DFT results

When the band of the rock of CH3 bonded to Si (mixed with the antisymmetric Si-C stretch of CH3 bonded to Si; the 2nd highest in wavenumber of 3 such; 2 modes per cell) at the reacting site after the step Si-H* + SiMe3(NMe2) → Si-SiMe3* + HNMe2 on dimerized 2×1 (100) surface of Si0.5Ge0.5 with one hydrogen atom chemisorbed on each dimer atom (A_cell = 1.2 nm²) is calculated with r2SCAN+rVV10 (remark: one random arrangement of the alloy; the product may have lower forms), the share of the named motion in the band is 56 %.
When the band of the bend of OH bonded to Hf and Si (one mode per cell) at the reacting site after the step O-H* + Hf(NEtMe)4 → O-Hf(NEtMe)3* + HNEtMe on low-cristobalite SiO2(101) (single-silanol coverage: 4.9 nm⁻²) (A_cell = 1.6 nm²) is calculated with r2SCAN+rVV10 (remark: the product may have lower forms), the share of the named motion in the band is 79 %.
We ran r2SCAN+rVV10 on the band of the skeletal bend at C bonded to three C and Ru (the lower in wavenumber of 2 such; one mode per cell) at the reacting site after the step Ru(dmbd)(CO)3 → Ru(dmbd)(CO)2* + CO (dmbd = 2,3-dimethylbutadiene) on hydroxylated α-Al2O3(0001), with 15.3 bridging OH per nm² (1.4 nm² cell) (remark: the product may have lower forms) and found that its share of the named motion in the band is 23 %.
We ran r2SCAN+rVV10 on the band of the bend of OH bonded to two Hf (the 3rd highest in wavenumber of 4 such; one mode per cell) at the reacting site after the step O-H* + SiH3(NSi2H6) → O-SiH3* + disilazane on hydroxylated monoclinic HfO2(-111), with 2.3 terminal OH and 2.3 bridging OH per nm² (1.3 nm² cell) (remark: the product may have lower forms) and found that its share of the named motion in the band is 77 %.